First-principles data

Q: What does DFT-PBEsol give for a neutral S-on-Pt antisite in a sheet of PtS2 (under +2% of biaxial strain in its plane, 36-atom cell)?
A: The ionization potential is 5.6 eV.

Task: estimate the DFT-r2SCAN result for the (110) surface of AlN in F-43m (4.6 Å film).
Answer: ionization potential 5.3 eV
Measurements on AlN (P63mc) find an ionisation energy of 9.5 eV (air-exposed epitaxial film, unchanged after sputter and anneal, synchrotron ARUPS).

Q: What does HSE06@PBE give for the (100) surface of AlGa2PAs2 in Imm2 (4.0 Å film)?
A: The ionization potential is 5.9 eV.

Task: estimate the DFT-PBE result for the (11-20) surface of CdHgZn3S5 in R3m (5.9 Å film).
Answer: ionization potential 6.0 eV